r2SCAN on r2SCAN+rVV10 geometries run on (111) surface of iridium with 25% of its fcc hollows occupied by oxygen in a 2×2 superstructure, surface Ir atom (bonded to 9 Ir, and to B of the adsorbate; 1.2 Å below the adsorbate-free surface's top heavy atom) beside reacted BH3 (split into B (on Ir and O), 2 × H (on Ir) and OH (with O from the slab, with no bond to the surface)), surface coverage 0.98 nm⁻² (remark: other products may be lower) finished: ground-state QTAIM charge of Ir = -0.14 e, final-state Bader charge of Ir, including the core-hole charge = -0.29 e
r2SCAN meta-GGA run on iridium in place of an niobium atom in amorphous Ni60Nb40, averaged over the different sites (remark: a learned potential made the glass) finished: atoms-in-molecules (AIM) charge on Ir = -1.13 e, VB(Ir) = 19.9 Å3, m_Ir = 0.0 μ_B, NN distance around Ir = 2.61 angstrom